{"compound": "rhombohedral V8Ga4B3C", "space_group": "R3m, No. 160", "method": "WC", "remark": "doubtful: it includes the strain energy of another functional's geometry", "energy of mixing ΔE_mix (reference states: V2GaC and V2GaB, both in space group R3m) [meV per atom]": -8.131}